DFT results

We ran r²SCAN+rVV10 on C₁₇H₁₂O₅ [P2₁] and found that its mean Bader basin volume (C) is 9.5 Å³, its mean Bader basin volume (H) is 6.3 Å³ and its mean Bader basin volume (O) is 13.9 Å³.

We ran r²SCAN+U+rVV10 on the rubidium chromium chloride Rb₃CrCl₇ [P4/mbm] and found that its mean Bader basin volume (Rb) is 27.9 Å³, its mean Bader basin volume (Cr) is 8.5 Å³ and its mean Bader basin volume (Cl) is 31.0 Å³.

When the strontium chromium tantalum oxide Sr₂CrTaO₆ [Fm3̄m] is calculated with r²SCAN+U, the mean Bader basin volume (Sr) is 15.8 Å³, the mean Bader basin volume (Cr) is 7.4 Å³, the mean Bader basin volume (Ta) is 8.7 Å³ and the mean Bader basin volume (O) is 12.6 Å³.

When intermetallic ZrRhZn₂ [Pmmn] is calculated with r²SCAN, the mean Bader basin volume (Zr) is 13.6 Å³, the mean Bader basin volume (Rh) is 20.0 Å³ and the mean Bader basin volume (Zn) is 14.5 Å³.

When the yttrium niobium zinc carbide Y₂Nb₄Zn₃C₃ [C2/c] is calculated with r²SCAN, the mean Bader basin volume (Y) is 15.2 Å³, the mean Bader basin volume (Nb) is 14.7 Å³, the mean Bader basin volume (Zn) is 20.6 Å³ and the mean Bader basin volume (C) is 12.8 Å³.

When C12H11Br2HgN3O2 [P-1] is calculated with r²SCAN+rVV10, the mean Bader basin volume (Hg) is 24.0 Å³, the mean Bader basin volume (C) is 9.3 Å³, the mean Bader basin volume (O) is 16.2 Å³, the mean Bader basin volume (N) is 13.8 Å³, the mean Bader basin volume (H) is 6.2 Å³ and the mean Bader basin volume (Br) is 38.0 Å³.

When intermetallic ReAl₆ [Cmcm] is calculated with r²SCAN, the mean Bader basin volume (Re) is 43.5 Å³ and the mean Bader basin volume (Al) is 11.5 Å³.

We ran r²SCAN+rVV10 on F₁₂P₄Pd [I4̄3m] and found that its mean Bader basin volume (Pd) is 24.3 Å³, its mean Bader basin volume (P) is 9.9 Å³ and its mean Bader basin volume (F) is 16.2 Å³.